Computed values

PbCo₂Er₂ (space group Cmmm) by DFT-r2SCAN (remark: 4f moments left out) → magnetization M 0.00 μB/atom
Zn₄Mg₃Ge₄TeO₁₈ (space group P3) by DFT-r2SCAN → ρ 5.72 g cm⁻³, decomposition energy (negative if stable) 30 meV per atom, cohesive energy Ec 4.60 eV atom⁻¹
WS2: monolayer WS2 with 3 S removed, structure 4a26b2 by DFT-r2SCAN → energy relative to the starting structure -0.35 eV
Y₂BrF₅ (space group P2₁/c) by DFT-r2SCAN → calculated min. direct gap 5.17 eV
PaCsO₃ (space group Fd3̄m) by r2SCAN+rVV10 → magnetization M 0.00 μB/atom
CsSbO2 (space group C2/c) by r2SCAN+rVV10 → stabilisation energy of the self-trapped hole relative to the delocalised hole 0.37 eV, separation between the STH level and the top of the valence band 1.04 eV
In-doped Si(001) with −3.7% applied strain in Br ambient (Δμ_Br = −0.68 eV) by our DFT code (LDA) → γ 0.999 J m⁻², average surface stress σs 0.288 N/m, separation from the nearest phase boundary 0.35 eV, seg. energy -0.931 eV
crystal of GaAs grown at anion share 0.5 and a temperature of 600 °C, with beryllium doping of 10^19 per cm³ by VASP (PBEsol with hybrid band edges) → common logarithm of the number of holes per cubic centimeter 19.00, acceptor level above the valence band maximum 0.0202 eV, log₁₀ of the charge carried by compensating defects in e per cm³ 14.89, supersaturation in energy terms -0.196 eV